First-principles data

Task: estimate the DFT-HSE06 result for BaHfAs$_{2}$ in #166 (remark: doubtful: it includes the strain energy of another functional's geometry).
Answer: E$_{form}$ -1.24 eV per atom

Q: What does DFT (LDA) give for sulfur on the oxygen site (SO) in ReOCl$_{4}$ in #79 (1 in 5) (remark: doubtful: the moment doesn't fit the electron count, so bands are partly filled on this k-mesh)?
A: The cell spin magnetic moment is 4.806 μB and the maximum spin magnetic moment on a single atom is 0.630 μB.